Computed values

Ca3GeS4 (space group Pmm2) | GGA-PBEsol | min. optical phonon freq. at Γ (imag. as negative) 68.62 cm-1
CsCuSe (space group Cmcm), +1.2% uniaxial strain along [100] | PBE0+SOC | min. optical phonon freq. at Γ (imag. as negative) 22.50 cm-1
Ti2InN (space group P63/mmc) | r²SCAN | room-temperature resistivity 34.2 μΩ·cm
MgHgTe2 (space group R3m) | r²SCAN (remark: without LO-TO splitting) | maximum zone-center phonon frequency (no LO-TO splitting) 244 cm-1
Ti4CdC2P (space group P-6m2), on the lattice of Ti4InC2P | GGA-PBEsol | room-temperature resistivity 29.3 μΩ·cm
In2C3N6 (space group R-3c) | PET-MAD-S 1.6 (machine-learned potential) | cell volume per atom 13.9 Å3/atom
V2MoPd (space group P4/nmm), on the lattice of V2MoAu | GGA-PBEsol | room-temperature resistivity 25.8 μΩ·cm
CsRbSn2O3 (space group C2), on the lattice of CsKSn2O3 | r2SCANh | computed band gap 2.20 eV
Ba3Cu2O5 (space group Immm) | GGA-PBEsol | min. optical phonon freq. at Γ (imag. as negative) 69.35 cm-1
ZrRhAg2 (space group I4/mmm) | MS2 | computed band gap 0.00 eV
LaCo2Ge2 (space group I4/mmm) | GGA-PBEsol | cell volume per atom 16.5 Å3/atom
LaCu2Ga3 (space group P6/mmm), -1.6% biaxial strain in the (10-10) plane | r²SCAN (remark: without LO-TO splitting) | maximum zone-center phonon frequency (no LO-TO splitting) 246 cm-1
CsKPdICl3 (space group Pm) | SevenNet-l3i5 (machine-learned potential) | compression modulus 9 GPa
PtIr2 (space group P-3m1) | GGA-PBEsol | cell volume per atom 14.4 Å3/atom
Ta2WMoC4 (space group P3m1) | PET-OMAD-S (machine-learned potential) | min. optical phonon freq. at Γ (imag. as negative) 86.42 cm-1
Cd2HgZnS3Se (space group Pm) | GGA-PBEsol | E_form -0.54 eV per atom